First-principles data

[PBEsol + Boltzmann transport with a constant mean free path] InNbS2 (P-6m2), DFT-r2SCAN optimised crystal structure (remark: the same calculation in r2SCAN missed its lab check): normal Hall coefficient at 295 K (low field along a, negative for n-type conduction) = 1.82 ×10⁻¹⁰ m³/C, initial slope dρ_H/dB of the ordinary Hall resistivity at 295 K for B ∥ c (negative if electron-like) = 2.16 ×10⁻¹⁰ m³/C, orientation-averaged normal Hall coefficient at 295 K (low field, negative for n-type conduction) = 1.94 ×10⁻¹⁰ m³/C
[HSE06 on r2SCAN geometries] In-Ga-Zn oxide (amorphous, 2:1:1 metal atomic ratio), In atom (bonded to 5 O at 2.04 to 2.42 Å), pristine, quenched model 6 (remark: such values missed their lab check, which had only other elements; a learned potential made the glass): ¹¹⁵In C_Q = 254 MHz
[B2GP-PLYP-D3(BJ)//ωB97X-D3(BJ)] process e⁻ + Ti(NCO)4 → Ti(NCO)3 + NCO⁻ (dissociative attachment, gas phase) (remark: not checked against measurements): minimum energy thermochemically required for the reaction at 0 K = 0.79 eV
[r2SCAN+rVV10 with PBEsol's Born charges and ε∞] anatase TiO2, (101) film at -3% biaxial strain, space group C2/m, the ideal anatase cell's axes, single domain at 0 K and fixed strain (remark: this method missed its lab check): out-of-plane differential permittivity averaged over fields from −1 to +1 MV/cm = 63.2, through-thickness polarization induced by a 1 MV/cm field = 5.51 μC/cm2, stored energy density at an out-of-plane field of 1 MV/cm = 2.76 J/cm³
[PBEsol on r2SCAN geometries] Ru atom dissolved interstitially in amorphous Ti35Al15N50, relaxed from the largest voids, site-averaged (remark: the same calculation in r2SCAN missed its lab check; a learned potential made the glass; single hops understate the barrier to diffusion): minimum single-hop barrier = 1.33 eV, insertion energy at the transition state of the easiest hop, with respect to bulk Ru = 2.45 eV
[transition-state theory on rev-vdW-DF2//r2SCAN+rVV10] SiOCH, modeled as methylated amorphous SiO2 with 2.8 Si-CH3 and 1.4 OH per nm², bis(ethylcyclopentadienyl)ruthenium adsorbed on a full inhibitor layer of (dimethylamino)dimethyl(3,3,3-trifluoropropyl)silane (bound by SiMe2(C2H4CF3)(NMe2) + H* → SiC5H10F3* + C2H7N; 0.7 per nm²), in-plane cell area 1.45 nm² (remark: not checked against measurements; one patch of a glass that a learned potential made; the slab may have a lower form; with estimated vibrations): Arrhenius E_des for intact molecular desorption at 250 °C = 0.56 eV, log10[k_des,mol (s⁻¹)] at 150 °C = 11.6, log10[k_des,mol (s⁻¹)] at 250 °C = 12.9
[PBEsol + Boltzmann transport with a constant mean free path] B1 YP, DFT-r2SCAN optimised crystal structure (remark: the same calculation in r2SCAN missed its lab check): 295 K Hall concentration (unsigned, from the mean Hall coefficient) = 0.714 ×10²² cm⁻³, Hall mobility per nm of mean free path at 295 K = 1.42 cm2/V·s
[ωB97M-V//ωB97X-D3(BJ)] gaseous OsS, name: osmium monosulfide: osmium 6s content of the orbital vacated by vertical electron removal = 57 %, osmium 5d content of the orbital vacated by vertical electron removal = 38 %, sulfur 3p content of the orbital vacated by vertical electron removal = 4 %, root-mean-square (RMS) radius of the orbital from which the electron is removed in vertical ionization = 1.6 Å
[HSE06 on r2SCAN+rVV10 geometries] monoclinic (P21/c) HfO2 with Mg on 3.12% of the cation sites and compensating vacancies on 1.56% of the O sites, clamped to the polar phase's (001) plane at +3% biaxial strain, in its own lowest orientation, one quasi-random Hf31MgO63 cell (remark: not checked against measurements): calculated band gap (counting any defect levels) = 5.6 eV
[DFT-PBEsol] the Σ29 (423)[11-2] symmetric tilt grain boundary in bcc Mo (remark: the same calculation in r2SCAN missed its lab check): excess energy of the grain boundary per unit area = 2.009 J/m^2
[RPBE ΔSCF on r2SCAN+rVV10 geometries] bare NiAl(110) surface, surface Al atom (bonded to 6 Ni and 4 Al, and to B of the adsorbate; level with the adsorbate-free surface's top heavy atom; one of 2 alike) beside reacted B2H6 (split into B2H5 (on Al and Ni) and H (on Ni)), adsorbate coverage of 1.08 per nm² (remark: its lab check passed, but had no case like this; its calibration, in a metal, may not carry over; other products may be lower): Fermi-referenced Al 2p3/2 XPS binding energy calibrated to a single measured peak = 72.73 eV
[LAK] La4C2Cl5 (Immm), r2SCAN structure, axes a < b < c (remark: without dispersion, so weakly bound layers or chains may lie too far apart): (ρ₀λ)_a, constant mean free path = 24.4 ×10⁻¹⁶ Ω m², ρ₀λ product along b (constant mean free path approximation) = 235 ×10⁻¹⁶ Ω m², product of bulk resistivity and electron mean free path for current along c, with constant mean free path = 3900 ×10⁻¹⁶ Ω m², ρλ (constant λ, from direction-averaged σ) = 65.9 ×10⁻¹⁶ Ω m²
[rev-vdW-DF2//r2SCAN+rVV10] H-terminated GaN(0001) apart from the reaction site, reaction CH3* + H* → CH4(g) (recombinative desorption) at two neighbouring top atoms (Ga-CH3 and Ga-H), H coverage of 3/4 monolayer, surface supercell of 1.05 nm² (remark: not checked against measurements): overall reaction energy, products separated = 1.94 eV, reaction energy to the adsorbed products, before desorption = 1.73 eV, desorption energy of the gaseous product = 0.21 eV
[LAK on r2SCAN geometries] amorphous InGaZnO4 of low density (4.75 g/cm³), O atom (bonded to 1 In, 1 Ga and 1 Zn; 3.69 Å from the defect) at an O vacancy holding one H (charge +1; as H on metal; the missing O was bonded to 3 In; nearest metals In at 2.0 Å, In at 2.2 Å, In at 2.3 Å, Ga at 3.2 Å and Zn at 3.6 Å) (remark: such values missed their lab check; a learned potential made the glass): ¹⁷O quadrupole coupling C_Q (eQV_zz/h) = 3.54 MHz
[RPBE on r2SCAN geometries] HfC (Fm-3m), Cu interstitial (remark: not checked against measurements): solution energy of Cu relative to bulk Cu = 5.51 eV
[ωB97M-V//ωB97X-D3(BJ)] gaseous SiH2Cl: spin multiplicity of the ground state = 2
[r2SCAN + Boltzmann transport with a constant mean free path] B11 TiAu, DFT-r2SCAN optimised crystal structure (remark: not checked against measurements): orbital magnetoresistance with the field perpendicular to the current (three-axis average, field × mean free path = 100 T nm) = 0.25 %, orbital magnetoresistance with the field perpendicular to the current (three-axis average, field × mean free path = 1000 T nm) = 15 %, longitudinal orbital MR ratio [ρ(B) − ρ(0)]/ρ(0) at Bℓ = 100 T nm, three-axis mean = 0.10 %, longitudinal orbital MR ratio [ρ(B) − ρ(0)]/ρ(0) at Bℓ = 1000 T nm, three-axis mean = 4.7 %
[scalar-relativistic ωB97M-V] free pair of neutral germanium and osmium atoms, lowest state found, E(AB) − E(A) − E(B) (remark: not checked against measurements): energy relative to the separated atoms at R = 0.35 Å = 8385.3 eV, energy relative to the separated atoms at R = 0.4 Å = 5707.3 eV, energy relative to the separated atoms at R = 0.45 Å = 4018.7 eV, energy relative to the separated atoms at R = 0.5 Å = 2886.5 eV, energy relative to the separated atoms at R = 0.6 Å = 1510.0 eV, energy relative to the separated atoms at R = 0.7 Å = 828.7 eV
[r2SCAN + harmonic transition-state theory] TiN (Fm-3m), Cl interstitial migration, at rest Cl takes a site of N and pushes that atom out, under 1 bar each of HCl and H2, as if the solution stayed dilute and no compound formed (remark: not checked against measurements; the small cell strains the interstitial, raising its energy; the small cell strains the saddle, raising its energy): log₁₀ of the permeability Φ (atoms m⁻¹ s⁻¹) at 100 °C = -147.6, log₁₀ of the permeability Φ (atoms m⁻¹ s⁻¹) at 400 °C = -74.2, log₁₀ of the permeability Φ (atoms m⁻¹ s⁻¹) at 800 °C = -40.1
[RPBE//r2SCAN+rVV10] fluorinated β-phase Ga2O3(010) with 11.6 F per square nanometre, ligand transfer F* + SiHCl(CH3)2 → Cl* + SiHF(CH3)2, which hands Cl to a top Ga atom (originally bonded to 3 F and 2 O), 1.37 nm² slab cell (remark: r2SCAN+rVV10 missed its lab check on barriers; includes a rearrangement after desorption; the surface is metastable, as it has a lower form): overall barrier including desorption (largest rise from any state to a later one) = 1.08 eV
[DFT-HSE06] bixbyite In2O3, complex formed by a vacant O site and a vacant O site, total spin moment of 1 μB in the +3 charge state and 0 μB in the +2 charge state, with a metastable structure in the +3 charge state (remark: one charge is never the lowest (negative U); the pair isn't bound at some charges; the host also self-traps holes; such barriers missed their lab check, and real ones can be far lower): ΔEb for hole capture, q = +2 (classical, from potential energy curves along the configuration coordinate) = 0.10 eV, activation barrier for capture of a hole at charge +2, Marcus model = 0.13 eV
[r2SCAN+rVV10//rev-vdW-DF2] AlHI2(ads) → AlI2(ads) + H(ads) on the Cu(111) surface (remark: this method puts whole depositions too far uphill): ΔrE for separately adsorbed species = 0.13 eV
[harmonic transition-state theory on rev-vdW-DF2] Rh(CH2CHCH2)3(ads) → Rh(CH2CHCH2)2(CH2CHCH)(ads) + H(ads) on the Rh(111) surface (remark: this method missed its lab check on barriers; it probably has a faster way to split): log10 k_fwd (s⁻¹) at 200 °C = 8.5, log10 k_fwd (s⁻¹) at 300 °C = 9.3, log10 k_fwd (s⁻¹) at 400 °C = 9.8, log10 of the reverse rate constant in s⁻¹ at 300 °C, per site at unit coverages = -11.9, log10 of the reaction probability per gas-surface collision at 300 °C = 0.0
[ωB97M-V//r2SCAN+rVV10] amorphous HfO2 with 6.7 OH/nm², tricarbonyl(trimethylenemethane)ruthenium adsorbed on a full inhibitor layer of butylphosphonic acid (bound by BuPO3H2 + OH* → PC4H10O3* + H2O; 3.3 per nm²), in-plane cell area 1.19 nm² (remark: not checked against measurements; one patch of a glass that a learned potential made): molecular E_ads, negative for exothermic adsorption = -0.64 eV